First-principles data

ZrAl2Ge(114) (space group I4/mmm, no. 139) was studied in DFT-r2SCAN, where its surface energy σ equals 0.9 J m-2.

SbO(PO4) (space group C2/c) was studied in QSGW, where its smallest direct gap from quasiparticle self-consistent GW equals 7.49 eV.

Within DFT-r2SCAN, Y6Pt7Zn(3-2-12) (space group R-3, no. 148) is found to have a work function φ of 3.4 eV.

ZnAl12 (space group R-3, no. 148) was studied in DFT-r2SCAN, where its magnetic moment equals 0.0 Bohr magnetons per atom.

Cu2ScGaO4 (space group C2/c, no. 15) was studied in DFT-HSE06, where its computed Eg equals 3.1 eV.

Within r²SCAN+U, the (011) facet of VO2(M1) (on: cation) is found to have an adsorption energy for H2O bound to a cationic metal or metalloid centre of -0.84 eV, an adsorption energy for NH3 bound to a cationic metal or metalloid centre of -1.07 eV and an E_ads(H2O) − E_ads(NH3) on a metal or metalloid ion of 0.23 eV.

Within DFT-r2SCAN, LaCuOTe(101) (space group P4/nmm, no. 129) is found to have a surface energy σ of 0.7 J m-2.

YZrRe3Os(11-20) (space group R3m, no. 160) was studied in DFT-r2SCAN, where its surface energy σ equals 2.5 J m-2.

The (311) surface of sulvanite-type Cu3TaS4 (space group P-43m) was studied in DFT-r2SCAN (remark: may be polar), where its surface energy σ equals 0.7 J m-2.

La2Pd2Se (space group P-3m1) was studied in DFT-r2SCAN, where its modulus of rigidity equals 18 GPa and its Young's modulus equals 49 GPa.

Within DFT-r2SCAN, TcSn15Ge31Si16O (space group P1) (remark: the magnetic order is undecided) is found to have a magnetic moment of 0.0 Bohr magnetons per atom.

Within DFT-r2SCAN, Ir5Si3 (space group Pbam, no. 55) is found to have a mass density of 15.83 g cm⁻³, a decomposition energy (negative if stable) of 110 meV/atom, an E_coh of 6.73 eV atom⁻¹ and a D(EF) of 0.31 per eV per atom.

NiRh3O8 (space group Fmmm, no. 69) was studied in DFT-r2SCAN (remark: the magnetic order is undecided), where its maximum atomic magnetic moment μ_max equals 1.03 μB, its Js equals 0.18 T, its abs(P(EF)) equals 30 % and its FM stabilisation energy against the most favourable competing order equals 4 meV per magnetic atom.

Ni2PtGa (space group Cmcm, no. 63) was studied in DFT-r2SCAN, where its ΔEf equals -0.4 eV atom⁻¹.

Within DFT-r2SCAN, SrAl2ThO6 (space group I-42m, no. 121) is found to have a ΔEf of -3.5 eV atom⁻¹.

Within DFT-r2SCAN, UWC2 (space group Pnma) is found to have a cell volume per atom of 13 Å^3/atom.

KLa2AgTe4 (space group P2/m, no. 10) was studied in DFT-HSE06, where its computed Eg equals 1.8 eV.

Within r²SCAN+rVV10, CsTi9AlSn2Sb4 (space group P-6m2, no. 187) is found to have a bulk modulus of 39 GPa.

Sodium at an interstitial site in YBiAl2O6 (space group P2_1/m, no. 11) was studied in r²SCAN, against HSE06's band edges, where its position of the defect's donor level below E_CBM equals 1.43 eV, its acceptor ionization energy ΔEA from the valence band edge equals 3.29 eV and its depth of the deepest CTL from the closest band edge equals 1.43 eV.

Within DFT-HSE06, TlScO3 (space group R-3, no. 148) is found to have a computed Eg of 3.1 eV.

Within r²SCAN+U, Ti6V8O20(BO4)(PO4) (space group P1, no. 1) is found to have a ΔEf of -2.8 eV atom⁻¹.

Within HISS, Na2BeSiSe4 (space group C2, no. 5) is found to have a computed Eg (HISS) of 4.15 eV and a computed Eg^dir − Eg (HISS) of 0.00 eV.

Within HSE06+D3, LuBiO4 (space group C2/c, no. 15) is found to have a ΔEf of -2.1 eV atom⁻¹.

Within DFT-r2SCAN, MgMn2Rh4Hg2H (space group I4/mmm, no. 139) is found to have a mass density of 10.83 g cm⁻³, an E_coh of 3.59 eV atom⁻¹ and a D(EF) of 0.563 per eV per atom.

Within DFT-r2SCAN, LiTaW3S8 (space group P6_3/mmc, no. 194) is found to have a cell volume per atom of 18 Å^3/atom.

Within DFT-r2SCAN, LiCuSb2S4 (space group Pm, no. 6) is found to have a cell volume per atom of 21 Å^3/atom.

BiHgO2Cl (space group C2/m, no. 12) was studied in r²SCAN+D4, where its ΔEf equals -1.0 eV atom⁻¹.

Within DFT-r2SCAN, Fe2Co2BAs2 (space group I4/m, no. 87) is found to have a magnetic moment of 0.0 Bohr magnetons per atom.

YNi2Zn3(30-31) (space group P6/mmm, no. 191) was studied in RPBE (remark: on (30−31), next to Ni, Y and Zn), where its RPBE dissociative adsorption energy of N2 (adjacent fragments) equals -0.99 eV.

Within DFT-r2SCAN, MgPt (space group P213) is found to have a cell volume per atom of 16 Å^3/atom.

MnP-type FeAs(101) (slab: large) was studied in DFT-r2SCAN, where its r²SCAN adsorption energy of H equals -0.21 eV, its r2SCAN-calculated adsorption energy E_ads for CO equals -1.24 eV and its E_ads(H) − E_ads(CO) (r²SCAN) equals 1.03 eV.

Within r²SCAN+U, Li4Mg2Mn2Sc3AlO12 (space group C2, no. 5) is found to have a magnetic moment of 0.0 Bohr magnetons per atom.